## LuRhSn [No. 189]
r2SCAN results
wavelength (dip in reflectance): 650 nm
reflectance (dip in reflectance): 41 %

## Sr3Co2Ga3 [C2/m]
r2SCAN results
net moment: 0.00 μB per atom

## KAg2RhF6 [No. 148]
r2SCAN results
distance to the next valence band: 0.00 eV

## Sr2Au4In2Al [No. 139]
r2SCAN results
mean Bader basin volume (Sr): 19.0 Å³
mean Bader basin volume (Au): 30.4 Å³
mean Bader basin volume (In): 24.3 Å³
mean Bader basin volume (Al): 8.5 Å³

## SrHgCd2F8 [No. 47]
HSE06 results
calculated band gap: 4.51 eV

## Tl2PmDyS4 [No. 10]
r²SCAN+rVV10 results
energy of formation: -1.71 eV per atom

## RhPtCuZn [No. 216]
r2SCAN results
permittivity at 633 nm (ε1): -3.9
permittivity at 633 nm (ε2): 20

## YBiTeO6 [No. 163]
r2SCAN results
electron mass (in the ab plane): 0.63 m_e
electron mass (along c): 0.75 m_e

## Ba2Rh2Zn3 [C2/m]
r2SCAN results
electrons per atom (filled shells, Ba 5p): 6.0
band centre from the Fermi level (filled shells, Ba 5p): -13.85 eV
electrons per atom (filled shells, Rh 4d): 8.9
band centre from the Fermi level (filled shells, Rh 4d): -1.93 eV
electrons per atom (filled shells, Zn 3d): 10
band centre from the Fermi level (filled shells, Zn 3d): -7.21 eV

## Y2ScCu4Ge4 [Immm]
r2SCAN results
wavelength (dip in reflectance): 560 nm
reflectance (dip in reflectance): 46 %

## CaRuB4 [Pbam]
r2SCAN results
quadrupole coupling size (Ru): 22.1 MHz
highest NQR line (Ru): 5.93 MHz

## CeYCl5 [No. 11]
r²SCAN+U results
other spins edge below the valence band top: 3.80 eV
other spins edge above the conduction band bottom: 0.17 eV

## Ti3TaZn2 [No. 47]
r2SCAN results
states at Fermi level with spin-orbit coupling: 0.73 per eV per atom
cohesive energy with spin-orbit coupling: 4.21 eV/atom

## Zr3Au4Ge2 [P-62m]
r2SCAN results
wavelength (dip in reflectance): 690 nm
reflectance (dip in reflectance): 47 %

## crawfordite (Na3Sr(CO3)(PO4))
r2SCAN results
nearest neighbours (C–O): 1.28 Å
nearest neighbours (P–O): 1.54 Å
nearest neighbours (Na–O): 2.25 Å
nearest neighbours (Sr–O): 2.49 Å

## VCrMn2 [P4/mmm]
r2SCAN results
unscreened plasma energy of free electrons: 4.87 eV
lowest plasmon: 15.24 eV
sunlight absorbed by an opaque piece: 49 %
daylight through a 10 nm film: 26 %
width of hyperbolic range: 0.00 eV
mean interband ε2 from 800 to 2500 nm: 15